* Bi3InTe6 in R3m: r2SCAN+SOC (remark: The undoped crystal's own electrons and holes change the coefficient by 10 μV/K or more up to 10¹⁹ per cm³ at 300 K, up to 10²⁰ at 600 K and up to 10²⁰ at 900 K, and the second set's often at heavier doping and lower temperature too. Those values, of which some even have their sign reversed, hang on the gap, and on giving electrons and holes the same relaxation time. r2SCAN usually makes a gap too narrow. HSE06 gives these bands a gap of 0.03 eV) number density of carriers of each sign without doping at 300 K 3.2e+18 cm⁻³, number density of carriers of each sign without doping at 600 K 1.3e+19 cm⁻³, number density of carriers of each sign without doping at 900 K 3.8e+19 cm⁻³
* WP3O9 in Cc: r2SCAN+U vibrational contribution to the free energy at 50 K 99 meV/atom, vibrational contribution to the free energy at 100 K 97 meV/atom, vibrational contribution to the free energy at 200 K 89 meV/atom, vibrational contribution to the free energy at 298 K 75 meV/atom, vibrational contribution to the free energy at 600 K 2 meV/atom, vibrational contribution to the free energy at 1000 K -145 meV/atom
* Ta2Co2AlSb in I-42d, mobile holes (h⁺): r2SCAN+SOC (remark: The undoped crystal's own electrons and holes change the coefficient by 10 μV/K or more up to 10¹⁹ per cm³ at 900 K, and the second set's often at heavier doping and lower temperature too. Those values hang on the gap, and on giving electrons and holes the same relaxation time. HSE06 gives these bands a gap of 1.31 eV) 600 K Seebeck coefficient when doped to 1e+18 carriers per cubic centimeter 718 uV/K, 600 K Seebeck coefficient when doped to 1e+19 carriers per cubic centimeter 521 uV/K, 600 K Seebeck coefficient when doped to 1e+20 carriers per cubic centimeter 332 uV/K, 600 K Seebeck coefficient when doped to 1e+21 carriers per cubic centimeter 180 uV/K
* Ba4Gd2Cd3S10 in Cmc21: r2SCAN+rVV10 mean phonon frequency ⟨ω⟩ for Ba atoms 89 1/cm, mean phonon frequency ⟨ω⟩ for Gd atoms 104 1/cm, mean phonon frequency ⟨ω⟩ for Cd atoms 98 1/cm, mean phonon frequency ⟨ω⟩ for S atoms 214 1/cm